First-principles data

Q: What does DFT (r2SCAN) give for an O vacancy near the interface of SiO₂-on-Si(001) (structure model 2) (a-SiO₂ side, 2.5 Å from interface 1, site with 2 Si nearest neighbors) (remark: one site in one model; shallow levels aren't counted)?
A: The charge state of lowest formation energy over the whole Si band gap is 0.00 e.